rutile (TiO2), +0.75% (001) biaxial strain / PBE / energy relative to the unstrained cell 1.279 meV/atom / mean in-plane stress, positive in tension 2.539 GPa